Crystal  System  Method  Remark  E(products) − E(reactants) per O replaced by NH when the bare slab reacts with NH3 and liberates H2O [eV]
a free-standing (101) film of 5 cation layers cut from tetragonal (P42/nmc) HfO2  indexed on a 3.6 × 3.6 × 5.2 Å cell, with 2 × (O replaced by NH) on each face per 45 Å² cell  r2SCAN+rVV10  not checked against measurements; the bare film is only metastable; it may have no barrier to the lower form; only metastable  0.959